Simulation summary

Task: estimate the r²SCAN result for Mg3Ti2O7 (Cmc21, No. 36).
Answer: mean atomic volume 10.1 Å^3/atom